Computed values

Formula; System; Theory; Remark; Binding energy of the Ir 4f7/2 photoemission line (zero at the Fermi level, calibrated using one measured line) [eV]; Ir 4f7/2 binding energy shift relative to the substrate peak [eV]; Initial-state Ir 4f7/2 chemical shift referenced to the substrate signal [eV]; ΔBE_final(Ir 4f7/2) vs. substrate peak [eV]
bare Ir(111); "surface Ir atom (bonded to 9 Ir, and to Al of the adsorbate; level with the adsorbate-free surface's top heavy atom) beside intact adsorbed AlMe2Cl, coverage 0.98 per nm²"; r2SCAN ΔSCF on r2SCAN+rVV10 geometries; "its lab check passed, but had no case like this; partly dissociated, with a bond stretched by over 18%"; 60.29; -0.52; -0.61; 0.09